Computed values

At the DFT (PBEsol) level, CuAg2O (No. 12) shows a formation energy from the elements of -0.10 eV per atom. According to r²SCAN+rVV10, Sr2YScNi4Zn2 (No. 21) has a formation energy from the elements of -0.15 eV per atom. At the TM level, CaTiF6 (No. 225) shows a formation energy from the elements of -3.67 eV per atom. At the hybrid DFT (HSE06) level, Zn2HgO3 (No. 166) shows a formation energy from the elements of -1.00 eV per atom. According to DFT (r2SCAN), Cs2MgPbSe3S (No. 8) has a formation energy from the elements of -1.07 eV per atom. According to DFT (r2SCAN), Ti2PtAl3 (No. 166) has a formation energy from the elements of -0.73 eV per atom. At the AM05 level, LaYRu2Co2B4 (No. 21) (remark: doubtful: it includes the strain energy of another functional's geometry) shows a formation energy from the elements of -0.49 eV per atom. According to hybrid DFT (HSE06), ordered Sr0.75Ba0.25S (No. 123) has a formation energy from the elements of -2.28 eV per atom. At the MACE-MPA-0 (machine-learned potential) level, ZnAg6Al (No. 187) shows a formation energy from the elements of -0.05 eV per atom. According to PET-MAD-S 1.6+D3(BJ) (machine-learned potential), chalcopyrite AuInTe2 has a formation energy from the elements of -0.26 eV per atom. According to DFT (PBEsol), TiIr5 (Cmmm) has a formation energy from the elements of -0.46 eV per atom. At the r²SCAN+D3(BJ) level, Ag3AlGa2S6 (No. 157) (remark: doubtful: it includes the strain energy of another functional's geometry) shows a formation energy from the elements of -0.68 eV per atom. At the DFT (PBEsol) level, CdHgBe2Te4 (No. 156) shows a formation energy from the elements of -0.21 eV per atom. At the hybrid DFT (HSE06) level, SrAu2GeS2Se2 (C2) (remark: doubtful: it relaxed to a cell whose proportions differ from the given one's by over 8%) shows a formation energy from the elements of -0.76 eV per atom. At the DFT (r2SCAN) level, Ba2NbS2Se2 (I4/mmm) shows a formation energy from the elements of -1.90 eV per atom. At the DFT (r2SCAN) level, MoNiAl (No. 74) shows a formation energy from the elements of -0.37 eV per atom. At the DFT (r2SCAN) level, HgSnBiAs (I212121) shows a formation energy from the elements of 0.06 eV per atom. According to DFT (r2SCAN), ordered Cd0.75Hg0.25S (No. 65) has a formation energy from the elements of -0.57 eV per atom. At the DFT (r2SCAN) level, Cu8Ag (I4/mmm) shows a formation energy from the elements of 0.05 eV per atom. According to LAK, InAl5As6 (P3m1) (remark: doubtful: it includes the strain energy of another functional's geometry) has a formation energy from the elements of -0.53 eV per atom. According to OFR2, Li2Al (No. 63) has a formation energy from the elements of -0.17 eV per atom. According to PET-OMat-S (machine-learned potential), SrPbCu2As2 (P-3m1) has a formation energy from the elements of -0.41 eV per atom. At the DFT (PBEsol) level, Ti2Ag2InGa (No. 187) shows a formation energy from the elements of -0.13 eV per atom. According to hybrid DFT (HSE06), MgHfSb (No. 129) has a formation energy from the elements of -0.52 eV per atom. At the hybrid DFT (HSE06) level, CaSn2O5 (No. 63) shows a formation energy from the elements of -1.99 eV per atom. According to DFT (PBEsol), Al2TeSe4 (I4/m) has a formation energy from the elements of -0.60 eV per atom. At the DFT (r2SCAN) level, IrAsTe (No. 31) shows a formation energy from the elements of -0.48 eV per atom. According to r²SCAN+SOC, Ca6PtAg (Amm2) has a formation energy from the elements of -0.39 eV per atom. At the SCAN+rVV10 level, CdSn2Se3 (P-3m1) shows a formation energy from the elements of -0.43 eV per atom. At the hybrid DFT (HSE06) level, MgScAlO4 (Imma) shows a formation energy from the elements of -3.23 eV per atom. According to DFT (PBEsol), K4SeSO6 (P3m1) has a formation energy from the elements of -1.65 eV per atom. According to DFT (PBEsol), Nb2Pt3 (Immm) has a formation energy from the elements of -0.69 eV per atom.